First-principles data

Within GFN1-xTB (tight binding), In3GaN4 (P3m1, no. 156) is found to have an energy relative to the Pm structure of 14.42 meV/atom.